Calculated properties

crystal & space group & functional & remark & E_form [eV per atom] & lab value \\
\hline
BaGeF & R3̄m, rhombohedral & r2SCAN+rVV10 & doubtful: it includes the strain energy of another functional's geometry & -2.40 & - \\
P2Te & P21/m & r2SCAN+rVV10 & doubtful: it includes the strain energy of another functional's geometry & 0.12 & - \\
Au2GeSSe2 & Cmc21 & LDA & doubtful: it relaxed to a cell whose proportions differ from the given one's by over 8% & -0.07 & - \\
Na3VO4 & P-43m & mBEEF & - & -2.37 & Na3VO4 (phase not stated): formation enthalpy = -420.2 kcal/mol, or -2.278 eV/atom (298 K) \\
cesium rubidium sulfide (Cs₃RbS₂) & P4̄m2, tetragonal & PBEsol & - & -1.05 & - \\
W₂Pt intermetallic & I4/mcm, tetragonal & N12 & - & 0.12 & - \\
C₂GeSi₉ & P3m1, trigonal & PET-MAD-S 1.6 (machine-learned potential) & - & 0.30 & - \\
Hg₇Se₅Te₂ & R3̄m, rhombohedral & optB88-vdW & doubtful: it includes the strain energy of another functional's geometry & -0.03 & - \\
silver bismuth selenide (Ag₃BiSe₄) & P4̄3m, cubic & HSE06 & doubtful: it includes the strain energy of another functional's geometry & -0.11 & - \\
scandium indium aluminum nitride (ScIn₂AlN₄) & R3̄m, rhombohedral & r2SCAN & - & -0.78 & - \\
BaB₂HfO₆ & R3̄, rhombohedral & WC & doubtful: it includes the strain energy of another functional's geometry & -3.01 & - \\
Ga₃BiSeTe₅ & Cm, monoclinic & r2SCAN+SOC & doubtful: it includes the strain energy of another functional's geometry & -0.28 & - \\
scandium indium aluminum nitride (Sc₂InAlN₄) & P4mm, tetragonal & HSE06 & - & -1.22 & - \\
lithium silver niobium sulfide (LiAg₂NbS₄) & P4̄2m, tetragonal & optB88-vdW & - & -0.81 & - \\
MoNiAl₂ intermetallic & P4mm, tetragonal & MS-B86bl & doubtful: it includes the strain energy of another functional's geometry & -0.16 & - \\
KB₂TaO₆ & R3̄, rhombohedral & r2SCAN & - & -2.77 & - \\